Simulation summary

TaS2, sheet, +0.8% biaxial strain in its plane by DFT-LDA -> DOS near EF (about ±0.2 eV) 0.705 states/eV per atom